DFT results

Ba₄CuZn(110) slab (P4/mmm), t_film = 11.3 Å; mBEEF; electronic density of states near the Fermi level (within about 0.2 eV): 1.063 states/eV per atom
CsLiTeBr₄Cl₂ (C2); GGA-PBEsol; isotropic aggregate VS: 1.130 km s⁻¹; elastic Debye temperature θD: 114.8 K